Computed values

CsSnF3 in R3m | DFT (r2SCAN) | E_form -2.66 eV per atom
Cs2NiO3 in Cmcm | r2SCAN+rVV10 | E_form -1.24 eV per atom
AlV(BO3)2 in R-3 | DFT-PBE | E_form -2.48 eV per atom
magnesium fluorotitanate in R-3, without spin polarization | DFT (r2SCAN) | E_form -3.77 eV per atom
LaRhSn in P-62m | DFT (r2SCAN) | E_form -0.94 eV per atom
caesium tin iodide in P63 | hybrid DFT (HSE06) | E_form -0.96 eV per atom
YAgS2 in I41md | r2SCAN+rVV10 | E_form -1.55 eV per atom
LiOH·2H2O in P1 | r2SCAN+D4 | E_form -1.24 eV per atom